formula & system & functional & remark & energy of the pre-reaction complex relative to the gas-phase molecule and the bare glass [eV] \\
\hline
As2Se3 with an amorphous structure & reaction As-As + HCl → As-Cl + H-As of one molecule with one As-As bond, at a representative 2.52 Å bond whose attacked As binds 2 Se and 1 As and whose leaving As binds 2 Se and 1 As at 93° and 106° to the bond & PBE0-D3(BJ) on r2SCAN+rVV10 geometries & not checked against measurements; a learned potential made the glass & -0.38 \\
organosilicate glass (SiCOH) with CH2 as a quarter of its bridges (modelled as Si32C16O48H32) & reaction Si-C + HBr → Si-Br + H-C of one molecule with one Si-C bond, at one 1.85 Å bond picked as typical, with the attacked Si bonded to 2 O and 2 C, and the leaving C to 2 H and 2 Si at angles of 110°, 110° and 111° to the bond & r2SCAN+rVV10 & not checked against measurements; the glass is a bond-switching model & -0.54 \\
In2O3 with an amorphous structure & reaction In-O + NH3 → In-NH2 + H-O of one molecule with one In-O bond, attack at the In of one InO6 unit, on a typical 2.16 Å bond whose leaving O is shared by 4 In at 100°, 110° and 127° to it & r2SCAN+rVV10 & not checked against measurements; a learned potential made the glass; other bonds change too; the search is unsure in glasses with a metal & 2.10 \\
Si42C10O64 model of amorphous silicon oxycarbide containing 9 at.% carbon and no hydrogen & reaction Si-O + H2S → Si-SH + H-O of one molecule with one Si-O bond, site selected as typical, Si–O distance 1.63 Å, first shell of 4 O for the attacked Si and 2 Si for the leaving O, Si–O–Si = 134° & PBE0-D3(BJ) on r2SCAN+rVV10 geometries & not checked against measurements; the glass is a bond-switching model & -0.52 \\
Ta3N5 with an amorphous structure & reaction Ta-N + H2 → Ta-H + H-N of one molecule with one Ta-N bond, attack at the Ta of one TaN6 unit, on a typical 2.15 Å bond whose leaving N is shared by 4 Ta at 77°, 103° and 163° to it & r2SCAN on r2SCAN+rVV10 geometries & not checked against measurements; a learned potential made the glass; other bonds change too; the search is unsure in glasses with a metal & 1.74 \\
a-SiOCN (11 at.% H, Si40O40N18C10H14 supercell) & reaction Si-C + H2S → Si-SH + H-C of one molecule with one Si-C bond, single representative site, bond length 1.88 Å, nearest neighbors 2 O, 1 N and 1 C for the attacked Si and 2 H and 2 Si for the leaving C, whose other bonds lie at 106°, 106° and 129° to the breaking bond & r2SCAN+rVV10 & not checked against measurements; the glass is a bond-switching model & 0.43 \\
Si27C18O45H54 model of porous organosilicate glass (SiCOH) with two methyls for every three silicon atoms & reaction Si-CH3 + CH3OH → Si-OCH3 + CH4 of one molecule with one Si-CH3 bond, attack on Si bonded to 3 O and 1 C, cleaving one 1.84 Å bond to C that carries 3 H and 1 Si, at 110°, 111° and 111° to that bond, site chosen for low TS energy & rev-vdW-DF2 on r2SCAN+rVV10 geometries & not checked against measurements; the glass is a bond-switching model & -0.51 \\
Zn2SiO4 with an amorphous structure & reaction Si-O + H2 → Si-H + H-O of one molecule with one Si-O bond, attack on Si in one SiO4 unit, breaking a representative 1.68 Å bond to O with 1 Si and 3 Zn neighbors at 87°, 108° and 108° to that bond & rev-vdW-DF2 on r2SCAN+rVV10 geometries & not checked against measurements; a learned potential made the glass; the search is unsure in glasses with a metal & 0.17 \\
WO3 with an amorphous structure & reaction W-O + H2O → W-OH + H-O of one molecule with one W-O bond, a single 1.84 Å bond, picked for its low product energy, between the attacked W (bound to 4 O) and the leaving O (bound to 2 W, bond angle 122°) & r2SCAN on r2SCAN+rVV10 geometries & not checked against measurements; a learned potential made the glass; other bonds change too; its cells are open ones, with large voids; the search is unsure in glasses with a metal & -0.49 \\
borophosphosilicate glass with three B and two P to 14 Si (modelled as Si28B6P4O75) & reaction P-O + HCl → P-Cl + H-O of one molecule with one P-O bond, at one 1.57 Å bond picked as typical, with the attacked P bonded to 4 O, and the leaving O to 1 P and 1 Si at an angle of 123° to the bond & PBE0-D3(BJ) on r2SCAN+rVV10 geometries & not checked against measurements; the glass is a bond-switching model & -0.48 \\
a-SiO2 with OH:Si = 1:6 (Si36O75H6 cell) & reaction Si-O + H2S → Si-SH + H-O of one molecule with one Si-O bond, site selected as typical, Si–O distance 1.61 Å, first shell of 4 O for the attacked Si and 2 Si for the leaving O, Si–O–Si = 150° & r2SCAN on r2SCAN+rVV10 geometries & not checked against measurements; the glass is a bond-switching model & -0.17 \\
GeSe with an amorphous structure & reaction Ge-Ge + CH3OH → Ge-OCH3 + H-Ge of one molecule with one Ge-Ge bond, at one 2.55 Å Ge–Ge bond selected for a low-lying TS, attacked centre linked to 1 Se and 3 Ge, leaving centre to 3 Se and 1 Ge with its back bonds at 110°, 110° and 127° to that bond & rev-vdW-DF2 on r2SCAN+rVV10 geometries & not checked against measurements; a learned potential made the glass; other bonds change too & 0.60 \\
SnO2 with an amorphous structure & reaction Sn-O + H2O → Sn-OH + H-O of one molecule with one Sn-O bond, single typical site: bond length 2.04 Å, Sn under attack with 7 O neighbors, departing O with 3 Sn neighbors and angles to the bond of 109° and 133° & r2SCAN+rVV10 & not checked against measurements; a learned potential made the glass; other bonds change too; the search is unsure in glasses with a metal & 0.58 \\
Ga2O3 with an amorphous structure & reaction Ga-O + NH3 → Ga-NH2 + H-O of one molecule with one Ga-O bond, single typical site: bond length 1.84 Å, Ga under attack with 4 O neighbors, departing O with 3 Ga neighbors and angles to the bond of 114° and 114° & r2SCAN on r2SCAN+rVV10 geometries & not checked against measurements; a learned potential made the glass; other bonds change too; the search is unsure in glasses with a metal; includes a lasting rearrangement of the glass & 0.65 \\
hydrogenated amorphous silicon carbide (SiC:H) with 42% H (modelled as Si40C44H60) & reaction Si-C + CH3OH → Si-OCH3 + H-C of one molecule with one Si-C bond, at one 1.89 Å bond picked as typical, with the attacked Si bonded to 4 C, and the leaving C to 2 H and 2 Si at angles of 105°, 107° and 115° to the bond & r2SCAN on r2SCAN+rVV10 geometries & not checked against measurements; the glass is a bond-switching model & 0.49 \\
amorphous Si30B8O72 (borosilicate glass, 4 B : 15 Si) & reaction Si-O + HCl → Si-Cl + H-O of one molecule with one Si-O bond, scissile bond 1.62 Å, one site picked for a low-lying TS, Si reaction center bound to 4 O, departing O bound to 1 B and 1 Si at 136° from the scissile bond & PBE0-D3(BJ) on r2SCAN+rVV10 geometries & not checked against measurements; the glass is a bond-switching model & -0.29 \\